Calculated properties

With r²SCAN+U, we obtain for BaCuO<sub>2</sub>(O<sub>2</sub>) (P-1) an E<sub>form</sub> of -1.3 eV/atom.
Calculations on Nd2MgGe2 (P4/mbm) with r²SCAN yield a r2SCAN plasma frequency of 2.49 eV, a r2SCAN square-wire resistivity ρ (w = 8 nm, T = 300 K) of 62.0 μΩ-cm, a r2SCAN electron-phonon resistivity at 77 K in the Ziman approximation of 9.19 μΩ-cm, a r2SCAN Drude scattering time τ at room temperature of 14.2 fs, a temperature coefficient of resistivity (TCR) due to electron-phonon scattering at room temperature, calculated with r2SCAN of 0.357 % per K and a resistivity anisotropy ρ<sub>max</sub>/ρ<sub>min</sub> of 1.47.
With Boltzmann equation in r²SCAN+rVV10, we obtain for ordered Cd<sub>0.5</sub>Zn<sub>0.5</sub>Se (P-4m2) a ratio of largest to smallest principal lattice thermal conductivity at room temperature from the phonon Boltzmann equation at the r²SCAN level of 1.14, a worst-direction phonon thermal conductivity k<sub>ph</sub> at room temperature (Boltzmann transport, r2SCAN) of 6.05 W/mK, a mean relative phonon linewidth at room temperature (dispersion-corrected r2SCAN) of 1.9 % and a mean κ<sub>lat</sub> at room temperature obtained by solving the phonon Boltzmann equation with r2SCAN force constants of 6.63 W/mK.
Calculations on a Ta<sub>3</sub>Be<sub>2</sub>(211) slab (P4/mbm) with r²SCAN yield a workfunction of 4.4 eV.
Calculations on rock-salt HfN (Fm-3m) with r²SCAN yield a modulus of elasticity in shear of 164.3 GPa and a modulus of elasticity of 413 GPa. As measured, HfN (Fm-3m) has a shear modulus of 202 GPa (cubic) and a Young's modulus of 420 GPa (ceramic, 298 K, 5% porosity).
With r²SCAN, we obtain for Li2ThN2 (P-3) (no spin) a density of 6.98 g cm⁻³ and an atomisation energy per atom of 4.95 eV/atom. Experiment gives Li2ThN2 (P-3) a density of 6.98 g/cm³ (X-ray density).
Calculations on CsAu2Sn2 (C2/m) with r²SCAN yield a density of 7.73 g cm⁻³, an energy relative to competing phases of 6 meV per atom, an atomisation energy per atom of 3.10 eV/atom and a Fermi-level density of states of 0.27 per eV per atom.
With r²SCAN+rVV10, we obtain for ZnGeAsP (I2<sub>1</sub>2<sub>1</sub>2<sub>1</sub>) a modulus of elasticity in shear of 49 GPa and a modulus of elasticity of 123 GPa.
With r²SCAN, we obtain for ZnPtF<sub>6</sub> (R-3) a modulus of elasticity in shear of 27 GPa and a modulus of elasticity of 67 GPa.
Calculations on LiScO2 (I41/amd) with r²SCAN yield a lattice thermal conductivity along the a axis at room temperature from the Boltzmann transport equation with r2SCAN of 5.81 W/mK, a κ<sub>lat</sub>,b (300 K, BTE, r2SCAN) of 5.81 W/mK, a lattice contribution to the c-axis thermal conductivity at room temperature from Boltzmann transport theory at the r2SCAN level of 5.25 W/mK, a phonon mean free path at 50% cumulative lattice thermal conductivity at room temperature (BTE, r2SCAN) of 32.7 nm, an average lattice thermal conductivity κ<sub>L</sub> at room temperature without isotope scattering (Boltzmann transport equation, r2SCAN) of 5.65 W/mK and a fractional four-phonon contribution to the inverse lifetime of heat-carrying phonons at room temperature from Boltzmann transport theory at the r2SCAN level of 31.0 %.
Calculations on SiTe<sub>2</sub> (P-3m1) with LDA yield a bulk modulus B<sub>0</sub> of 31 GPa.
With r²SCAN, we obtain for a (100) slab of zircon (ZrSiO<sub>4</sub>) an ionization potential (IP) of 7.7 eV.
Calculations on CaSO<sub>3</sub> (R-3) with r²SCAN yield a maximum directional lattice thermal conductivity at room temperature from the Boltzmann transport equation with r2SCAN of 1.79 W/mK.
With r²SCAN, we obtain for Fe<sub>3</sub>AlSi<sub>2</sub> (P4/mmm) an E<sub>form</sub> of -0.3 eV/atom.
Calculations on a SrYScTe<sub>4</sub>(100) slab (Pnma) with r²SCAN yield a surface energy per unit area of 0.4 J m-2.
Calculations on ScCuIn<sub>2</sub> (I4/mmm) with r²SCAN+rVV10 yield a density of 7.34 g cm⁻³, an energy relative to competing phases of 11 meV per atom, an atomisation energy per atom of 3.80 eV/atom and a Fermi-level density of states of 0.28 per eV per atom.
With r²SCAN, we obtain for a CsCl-type MnHg(110) slab a workfunction of 4.3 eV.
With r²SCAN, we obtain for Cu<sub>6</sub>SnWSe<sub>8</sub> (F-43m) an E<sub>form</sub> of -0.4 eV/atom.
With r²SCAN, we obtain for Ba<sub>6</sub>SnNb<sub>4</sub>O<sub>18</sub> (R-3m) a lattice thermal conductivity along the a axis at room temperature from the Boltzmann transport equation with r2SCAN of 3.35 W/mK, a κ<sub>lat</sub>,b (300 K, BTE, r2SCAN) of 3.35 W/mK, a lattice contribution to the c-axis thermal conductivity at room temperature from Boltzmann transport theory at the r2SCAN level of 2.15 W/mK, a phonon mean free path at 50% cumulative lattice thermal conductivity at room temperature (BTE, r2SCAN) of 25.1 nm, an average lattice thermal conductivity κ<sub>L</sub> at room temperature without isotope scattering (Boltzmann transport equation, r2SCAN) of 2.96 W/mK and a fractional four-phonon contribution to the inverse lifetime of heat-carrying phonons at room temperature from Boltzmann transport theory at the r2SCAN level of 11.0 %.
Calculations on WSi (Cmcm) with G0W0@r²SCAN yield an inelastic lifetime τ of 2 eV electrons in the G0W0 approximation of 8.4 fs, a single-shot GW inelastic MFP of excited electrons at 2 eV of 4.1 nm, a single-shot GW inelastic MFP of excited electrons at 5 eV of 1.4 nm, a G0W0 hole lifetime at 2 eV of 6.3 fs and an inelastic scattering length of holes at 2 eV in the G0W0 approximation of 2.5 nm.
Calculations on an Y<sub>8</sub>TiN<sub>6</sub>(2-1-13) slab (R-3) with r²SCAN yield a workfunction of 3.2 eV.
Calculations on ScAg<sub>2</sub>Al (Fm-3m) with G0W0@r²SCAN yield an inelastic lifetime τ of 2 eV electrons in the G0W0 approximation of 7.6 fs, a single-shot GW inelastic MFP of excited electrons at 2 eV of 1.88 nm, a single-shot GW inelastic MFP of excited electrons at 5 eV of 0.6 nm, a G0W0 hole lifetime at 2 eV of 5.2 fs and an inelastic scattering length of holes at 2 eV in the G0W0 approximation of 4.9 nm.
With r²SCAN, we obtain for Y<sub>2</sub>InSe (Cmcm) a density of 5.92 g cm⁻³, an energy relative to competing phases of -6 meV per atom, an atomisation energy per atom of 4.63 eV/atom and a Fermi-level density of states of 0.45 per eV per atom.
With r²SCAN+rVV10, we obtain for Ti<sub>3</sub>SnO<sub>8</sub> (Immm) an average volume per atom of 11 A^3/atom.